optB88-vdW on rev-vdW-DF2 geometries predicts that an ordered monolayer of the alcohol C8H18O (R-OH → RO* + ½ H2, R = octyl) on unmodified nickel (111) (3.85 molecules per nm², 1 per cell) (remark: not checked against measurements; uncertain by about 0.2 μB) has a change in the ferromagnetic slab's spin moment on coating of 0.1 μB per molecule.